With PBEsol, we obtain for C$_6$Li (P6/mmm, hexagonal) a density of states within about 0.2 eV of the Fermi level of 0.159 states/eV per atom.